We ran r²SCAN+rVV10 on β-copper tetraiodomercurate and found that its mass density is 6.18 g/cm^3, its energy above the lowest-energy combination of other phases is -3 meV atom⁻¹ and its E_coh per atom is 2.36 eV/atom. Experiment gives it a density of 6.116 g/cm³ (tetragonal (red)).

We ran GGA-PBE on ThCr2Si2-type Co2BaAs2 and found that its mass density is 6.78 g/cm^3, its energy above the lowest-energy combination of other phases is -74 meV atom⁻¹, its E_coh per atom is 4.19 eV/atom and its DOS at EF is 0.71 per eV per atom.